crystal & symmetry & system & method & result \\
\hline
SrAl2Te4 & P4/nbm & (101) surface, 7.7 Å film & r2SCAN meta-GGA & E_vac − E_VBM 5.55 eV \\
CaNi₂Ga & P6₃/mmc & neutral V_Ni, 32-atom supercell & GGA-PBEsol & density of states N(E) averaged over approximately EF ± 0.4 eV 0.607 states/eV per atom \\